{"formula": "cubic Cs2SCl6", "sg": "Fm-3m, no. 225", "xc": "r²SCAN", "effective mass of electrons [mₑ]": 0.69}
{"formula": "Zn4S2SeTe", "sg": "Cm", "xc": "GGA-PBEsol", "effective mass of electrons [mₑ]": 0.13}
{"formula": "rhombohedral Ca2BiNbO6", "sg": "R-3, no. 148", "xc": "DFT-LDA", "remark": "doubtful", "effective mass of electrons [mₑ]": 0.86}
{"formula": "tetragonal Cs4KCuO2Se", "sg": "P4/mmm, no. 123", "xc": "r²SCAN", "effective mass of electrons [mₑ]": 0.52}
{"formula": "RbAlC2O6", "sg": "R-3", "xc": "DFT-LDA", "remark": "doubtful", "effective mass of electrons [mₑ]": 1.80}
{"formula": "cubic MgLu2O4", "sg": "Fd-3m, no. 227", "xc": "r²SCAN", "effective mass of electrons [mₑ]": 0.41}
{"formula": "monoclinic As2OSe2", "sg": "P21, no. 4", "xc": "r²SCAN+D4", "effective mass of electrons [mₑ]": 0.20}
{"formula": "rhombohedral Y2GeBr2", "sg": "R-3m, no. 166", "xc": "MS2", "remark": "doubtful: the gap is so narrow that the bands may be inverted", "effective mass of electrons [mₑ]": 0.30}